Computed values

[LDA] polar orthorhombic (Pca21) HfO2 with N on 3.12% of the anion sites and F on 3.12% of the anion sites, stress-free, Hf32O60N2F2 cell, lowest unconstrained path found for polarization reversal in 32 formula units (remark: not checked against measurements): switching barrier = 61.4 meV per formula unit
[HSE06 on r2SCAN+rVV10 geometries] polar orthorhombic (Pca21) Hf0.5Zr0.5O2 with Ca on 3.12% of the cation sites and W on 3.12% of the cation sites, no applied stress, Hf15Zr15CaWO64 quasirandom supercell (one configuration), homogeneous reversal via polar-spacer layer interchange (remark: not checked against measurements): switching barrier = 46.4 meV per formula unit
[r²SCAN] wz-GaN:Ca,Zr with 16.7% Ca and 16.7% Zr as percentages of all cation sites, (0001) film, in-plane biaxial strain 0%, a single quasi-random Ga32Ca8Zr8N48 configuration, best (lowest) unconstrained path found for reversing P in 48 f.u. (remark: not checked against measurements): switching barrier = 61.1 meV per formula unit
[r2SCAN+rVV10] Ti-substituted Pca2₁ HfO2, 12.5% of cation sites, ε = 0% (biaxial), (111) film, Hf28Ti4O64 SQS supercell, uniform P reversal, spacer and polar layers trading places (remark: not checked against measurements): switching barrier = 59.7 meV per formula unit, energy of the reversed state relative to the start, with the dopants left in place = -0.3 meV per formula unit, spontaneous polarization (half the charge switched along c) = 54.1 μC/cm², spontaneous polarization (normal to the film) = 31.5 μC/cm²
[LDA] polar orthorhombic (Pca21) ZrO2 with La on 6.25% of the cation sites and Ta on 6.25% of the cation sites, (001) film at +2% biaxial strain, one quasi-random Zr28La2Ta2O64 cell, uniform polarization reversal with oxygen crossing the cation planes, through Pbcm (remark: not checked against measurements): switching barrier = 126.9 meV per formula unit, energy of the reversed state relative to the start, with the dopants left in place = -1.1 meV per formula unit, spontaneous polarization (half the charge switched along c) = 69.1 μC/cm²
[LDA] wz-Al0.75Sc0.25N:Mg,Si with 2.08% Mg and 2.08% Si as percentages of all cation sites, zero stress, single Al34Sc12SiMgN48 SQS, homogeneous polarization switching via the nonpolar h-BN-like phase (remark: not checked against measurements): switching barrier = 83.4 meV per formula unit, energy of the reversed state relative to the start, with the dopants left in place = 7.5 meV per formula unit, spontaneous polarization (half the charge switched along c) = 117.4 μC/cm²
[GGA-PBEsol] polar orthorhombic (Pca21) Hf0.5Zr0.5O2 with Ti on 12.5% of the cation sites, (001) film at -2% biaxial strain, one quasi-random Hf14Zr14Ti4O64 cell, lowest unconstrained path found for polarization reversal in 32 formula units (remark: not checked against measurements; the path passes a structure below both polar states): switching barrier = 20.1 meV per formula unit
[HSE06 on r2SCAN+rVV10 geometries] GaN (wurtzite), Gd content 33.3% of cation sites, (0001) film, in-plane biaxial strain -1%, a single quasi-random Ga32Gd16N48 configuration, best (lowest) unconstrained path found for reversing P in 48 f.u. (remark: not checked against measurements; may be too low): switching barrier = 41.8 meV per formula unit
[GGA-PBEsol] wurtzite AlN with Be on 12.5% of the cation sites and Sn on 12.5% of the cation sites, stress-free, one quasi-random Al36Be6Sn6N48 cell, lowest unconstrained path found for polarization reversal in 48 formula units (remark: not checked against measurements): switching barrier = 72.4 meV per formula unit
[r2SCAN+rVV10] Pca2₁ HfO2 with 12.5% Sc on cation sites, compensated by vacancies on 3.12% of O sites, +2% biaxially strained (111) film, disorder represented by a single Hf28Sc4O62 SQS, concerted polarization flip along the tetragonal pathway (remark: not checked against measurements; the tetragonal structure is distorted): switching barrier = 41.1 meV per formula unit, energy of the reversed state relative to the start, with the dopants left in place = 15.2 meV per formula unit, spontaneous polarization (half the charge switched along c) = 41.8 μC/cm², spontaneous polarization (normal to the film) = 23.7 μC/cm²
[r2SCAN+rVV10] Hf0.5Zr0.5O2:(La,H) in the polar Pca2₁ phase, 3.12% cation-site La and 1.56% anion-site H, no applied stress, Zr16Hf15LaO63H quasirandom supercell (one configuration), homogeneous reversal via polar-spacer layer interchange (remark: not checked against measurements; another path to the same state is lower): switching barrier = 94.6 meV per formula unit
[HSE06 on r2SCAN+rVV10 geometries] polar orthorhombic (Pca21) ZrO2 with uncompensated vacancies on 1.56% of the O sites, (001) film at +2% biaxial strain, Zr32O63 cell, uniform polarization reversal with oxygen crossing the cation planes, through Pbcm (remark: not checked against measurements): switching barrier = 166.0 meV per formula unit
[r²SCAN] polar orthorhombic (Pca21) HfO2 with Sc on 3.12% of the cation sites and V on 3.12% of the cation sites, no applied stress, Hf30ScVO64 quasirandom supercell (one configuration), homogeneous reversal via polar-spacer layer interchange (remark: not checked against measurements; another path to the same state is lower): switching barrier = 44.8 meV per formula unit
[r²SCAN] polar orthorhombic (Pca21) ZrO2 with Ge on 3.12% of the cation sites and Ce on 3.12% of the cation sites, stress-free, single Zr30GeCeO64 special quasirandom structure, lowest-barrier path found without constraints for polarization reversal in 32 formula units (remark: not checked against measurements): switching barrier = 11.8 meV per formula unit
[GGA-PBEsol] wurtzite Al0.67Sc0.33N with P on 2.08% of the anion sites, stress-free, one quasi-random Al32Sc16PN47 cell, uniform polarization reversal through the layered hexagonal structure (remark: not checked against measurements): switching barrier = 82.0 meV per formula unit, energy of the reversed state relative to the start, with the dopants left in place = 11.0 meV per formula unit, spontaneous polarization (half the charge switched along c) = 105.0 μC/cm²
[HSE06 on r2SCAN+rVV10 geometries] Pca2₁ Hf0.5Zr0.5O2 with 3.12% Sr on cation sites, compensated by vacancies on 1.56% of O sites, film orientation (001), biaxial strain -1%, one Zr16Hf15SrO63 SQS, switching path: uniform, via Pbcm, oxygen through the cation planes (remark: not checked against measurements): switching barrier = 168.4 meV per formula unit
[r²SCAN] orthorhombic Pca2₁ Hf0.5Zr0.5O2, film orientation (011), biaxial strain 0%, one Hf16Zr16O64 SQS, switching path: uniform, via Pbcm, oxygen through the cation planes (remark: not checked against measurements): switching barrier = 163.7 meV per formula unit, spontaneous polarization (half the charge switched along c) = 68.5 μC/cm²
[LDA] wurtzite AlN with Zr on 6.25% of the cation sites and compensating vacancies on 2.08% of the cation sites, (0001) film at -2% biaxial strain, one quasi-random Al44Zr3N48 cell, lowest unconstrained path found for polarization reversal in 48 formula units (remark: not checked against measurements): switching barrier = 81.9 meV per formula unit
[LDA] polar orthorhombic (Pca21) HfO2 with La on 6.25% of the cation sites and Nb on 6.25% of the cation sites, 0% biaxially strained (001) film, disorder represented by a single Hf28La2Nb2O64 SQS, concerted polarization flip along the tetragonal pathway (remark: not checked against measurements): switching barrier = 51.2 meV per formula unit, energy of the reversed state relative to the start, with the dopants left in place = -5.8 meV per formula unit, spontaneous polarization (half the charge switched along c) = 54.4 μC/cm²
[r²SCAN] Pca2₁ HfO2 with 6.25% Ca on cation sites, compensated by vacancies on 3.12% of O sites, ε = +2% (biaxial), (111) film, Hf30Ca2O62 SQS supercell, uniform P reversal, spacer and polar layers trading places (remark: not checked against measurements): switching barrier = 40.0 meV per formula unit, energy of the reversed state relative to the start, with the dopants left in place = 27.1 meV per formula unit, spontaneous polarization (half the charge switched along c) = 36.6 μC/cm²
[HSE06 on r2SCAN+rVV10 geometries] wurtzite GaN with Li on 12.5% of the cation sites and Si on 25% of the cation sites, stress-free, one quasi-random Ga30Si12Li6N48 cell, uniform polarization reversal through the layered hexagonal structure (remark: not checked against measurements): switching barrier = 410.7 meV per formula unit
[GGA-PBEsol] polar orthorhombic (Pca21) HfO2 with Ca on 3.12% of the cation sites and Ta on 6.25% of the cation sites, stress-free, one quasi-random Hf29Ta2CaO64 cell, uniform polarization reversal with the polar and spacer layers swapping roles (remark: not checked against measurements; another path to the same state is lower): switching barrier = 80.3 meV per formula unit
[HSE06 on r2SCAN+rVV10 geometries] wz-AlN:Zn,Hf with 16.7% Zn and 16.7% Hf as percentages of all cation sites, (0001) film, -2% biaxial strain, Al32Zn8Hf8N48 SQS cell, homogeneous polarization switching via the h-BN-like structure (remark: not checked against measurements): switching barrier = 457.9 meV per formula unit
[HSE06 on r2SCAN+rVV10 geometries] wz-AlN:Li,Si with 4.17% Li and 8.33% Si as percentages of all cation sites, zero stress, single Al42Si4Li2N48 SQS, homogeneous polarization switching via the nonpolar h-BN-like phase (remark: not checked against measurements): switching barrier = 227.6 meV per formula unit
[r2SCAN+rVV10] wurtzite Al0.75Sc0.25N doped with Zr (6.25% of cation sites), charge-compensated by cation vacancies (2.08% of cation sites), (0001) film, -2% biaxial strain, Al32Sc12Zr3N48 SQS cell, homogeneous polarization switching via the h-BN-like structure (remark: not checked against measurements): switching barrier = 322.9 meV per formula unit, energy of the reversed state relative to the start, with the dopants left in place = 9.9 meV per formula unit, spontaneous polarization (half the charge switched along c) = 114.8 μC/cm²
[LDA] polar orthorhombic (Pca21) ZrO2 with Ba on 6.25% of the cation sites and Ta on 12.5% of the cation sites, no applied stress, one quasirandom Zr26Ta4Ba2O64 supercell, single-domain homogeneous reversal by way of the T phase (P4_2/nmc) (remark: not checked against measurements): switching barrier = 31.0 meV per formula unit, energy of the reversed state relative to the start, with the dopants left in place = -12.2 meV per formula unit, spontaneous polarization (half the charge switched along c) = 56.6 μC/cm²
[LDA] wz-GaN:Sr,Si with 25% Sr and 25% Si as percentages of all cation sites, zero stress, single Ga24Sr12Si12N48 SQS, homogeneous polarization switching via the nonpolar h-BN-like phase (remark: not checked against measurements): switching barrier = 342.2 meV per formula unit, energy of the reversed state relative to the start, with the dopants left in place = 15.2 meV per formula unit, spontaneous polarization (half the charge switched along c) = 121.4 μC/cm²
[r²SCAN] wurtzite AlN with Ca on 8.33% of the cation sites and Ti on 8.33% of the cation sites, (0001) film at 0% biaxial strain, one quasi-random Al40Ca4Ti4N48 cell, uniform polarization reversal through the layered hexagonal structure (remark: not checked against measurements): switching barrier = 373.2 meV per formula unit, energy of the reversed state relative to the start, with the dopants left in place = 15.2 meV per formula unit, spontaneous polarization (half the charge switched along c) = 126.7 μC/cm²
[HSE06 on r2SCAN+rVV10 geometries] polar orthorhombic (Pca21) ZrO2 with Be on 3.12% of the cation sites and compensating vacancies on 1.56% of the O sites, (001) film at 0% biaxial strain, one quasi-random Zr31BeO63 cell, uniform polarization reversal through the tetragonal structure (remark: not checked against measurements): switching barrier = 20.1 meV per formula unit
[HSE06 on r2SCAN+rVV10 geometries] wurtzite Zn0.67Mg0.33O doped with Hf (4.17% of cation sites), charge-compensated by cation vacancies (4.17% of cation sites), stress-free, single Zn28Mg16Hf2O48 special quasirandom structure, lowest-barrier path found without constraints for polarization reversal in 48 formula units (remark: not checked against measurements): switching barrier = 22.7 meV per formula unit
[HSE06 on r2SCAN+rVV10 geometries] Pca2₁ HfO2 with 6.25% Er on cation sites, compensated by vacancies on 1.56% of O sites, -2% biaxially strained (111) film, disorder represented by a single Hf30Er2O63 SQS, concerted polarization flip along the tetragonal pathway (remark: not checked against measurements): switching barrier = 45.2 meV per formula unit
[r²SCAN] polar orthorhombic (Pca21) ZrO2 with Al on 6.25% of the cation sites and W on 3.12% of the cation sites, stress-free, single Zr29Al2WO64 special quasirandom structure, lowest-barrier path found without constraints for polarization reversal in 32 formula units (remark: not checked against measurements): switching barrier = 6.4 meV per formula unit